CaC2-type YC₂ (-2% uniaxial strain along [110]) was studied in r2SCAN meta-GGA, where its average lateral strain equals 0.285 %.

ordered Cu₄Sn₀.₅Ge₀.₅ (P422) (-0.5% uniaxial strain along [110]) was studied in r2SCAN meta-GGA, where its average lateral strain equals 0.176 %.

Within GGA-PBEsol, LaCr2Si2 (I4/mmm) (-1.6% uniaxial strain along [110]) is found to have an average lateral strain of 0.362 %.

Within r2SCAN meta-GGA, PdTiGe (P6̄2m) (-1% uniaxial strain along [1-100]) is found to have an average lateral strain of 0.357 %.

Within r2SCAN meta-GGA, Ru₅Co₄ (I4/mmm) (+2% uniaxial strain along [110]) is found to have an average lateral strain of -0.580 %.

Within r2SCAN meta-GGA, Ca4RuO6 (R-3c) (-0.8% uniaxial strain along [0001]) is found to have an average lateral strain of 0.236 %.

Within r2SCAN meta-GGA, CdAu₃ (I4/mmm) (+2% uniaxial strain along [110]) is found to have an average lateral strain of -0.840 %.

AlGa₃In₄As₈ (P4̄m2) (-3% uniaxial strain along [110]) was studied in HSE06 hybrid DFT, where its average lateral strain equals 0.952 %.

Within GGA-PBEsol, PuGe₂ (C2/c) (+0.75% uniaxial strain along [001]) (remark: doubtful: the cells may differ in a second way, such as a distortion that only some of them made, so their differences needn't come from the stated change) is found to have an average lateral strain of -0.352 %.

PdIrLaSb₂ (P4/nmm) (-1.5% uniaxial strain along [001]) was studied in r2SCAN meta-GGA, where its average lateral strain equals 0.625 %.

Within r2SCAN meta-GGA, Sn₃AuPd₁₂ (P4/mmm) (-2% uniaxial strain along [001]) is found to have an average lateral strain of 0.871 %.

Cr₅Ge₃C (P6₃/mcm) (-3.6% uniaxial strain along [0001]) was studied in GGA-PBEsol, where its average lateral strain equals 0.859 %.

Within rev-vdW-DF2, CoNiCl6 (P-31m) (+3% uniaxial strain along [0001]) is found to have an average lateral strain of -0.358 %.

In₂Zn₅S₈ (I4̄m2) (-1.6% uniaxial strain along [110]) was studied in HSE06 hybrid DFT, where its average lateral strain equals 0.606 %.

Zn₂HgCdS₄ (I4̄2m) (-2% uniaxial strain along [001]) was studied in HSE06 hybrid DFT, where its average lateral strain equals 0.842 %.

Within GGA-PBEsol, A-type Pu₂O₃ (+2.4% uniaxial strain along [11-20]) is found to have an average lateral strain of -0.947 %.

Y3Pd2Al7 (R-3m) (+1% uniaxial strain along [0001]) was studied in r2SCAN meta-GGA, where its average lateral strain equals -0.245 %.

Zn₄AuHf (P6/mmm) (-1.6% uniaxial strain along [0001]) was studied in r2SCAN meta-GGA, where its average lateral strain equals 0.420 %.

rutile VO2 (P42/mnm) (-0.75% uniaxial strain along [110]) was studied in r2SCAN meta-GGA, where its average lateral strain equals 0.105 %.

Be3CdHg3S7 (R3m) (+0.5% uniaxial strain along [0001]) was studied in r2SCAN meta-GGA, where its average lateral strain equals -0.190 %.

Within GGA-PBEsol, CuFeBi (P4/nmm) (-0.8% uniaxial strain along [001]) is found to have an average lateral strain of 0.229 %.

Within r2SCAN meta-GGA, In₄BNP₄ (R3m) (-2.4% uniaxial strain along [0001]) is found to have an average lateral strain of 0.698 %.

Ag12CuIn3 (P4/mmm) (+1.2% uniaxial strain along [110]) was studied in r2SCAN meta-GGA, where its average lateral strain equals -0.406 %.

Within r2SCAN meta-GGA, NbTe4 (P4/mcc) (+2.25% uniaxial strain along [001]) is found to have an average lateral strain of -0.392 %.

Within HSE06 hybrid DFT, chalcopyrite CuGaTe2 (I-42d) (+1% uniaxial strain along [110]) is found to have an average lateral strain of -0.264 %.

Ni₄Mo₅ (I4/mmm) (+1% uniaxial strain along [110]) was studied in r2SCAN meta-GGA, where its average lateral strain equals -0.404 %.

Within GGA-PBEsol, Ce2Se2BrCl (P-4m2) (-1% uniaxial strain along [001]) is found to have an average lateral strain of 0.254 %.

Within r2SCAN meta-GGA, Ti₃Y₅N₈ (R3̄m) (+1.6% uniaxial strain along [1-100]) is found to have an average lateral strain of -0.324 %.

Within HSE06 hybrid DFT, CuRbCs₄Sb₂ (R3̄m) (+1% uniaxial strain along [1-100]) is found to have an average lateral strain of -0.246 %.

Within r2SCAN meta-GGA, NiNb₇ (R3̄m) (+0.5% uniaxial strain along [11-20]) is found to have an average lateral strain of -0.181 %.

MnPd (P4/mmm) (-0.75% uniaxial strain along [001]) was studied in GGA-PBEsol, where its average lateral strain equals 0.326 %.

Within r2SCAN+rVV10, PtSnS₃Te (P3m1) (-0.8% uniaxial strain along [11-20]) is found to have an average lateral strain of 0.316 %.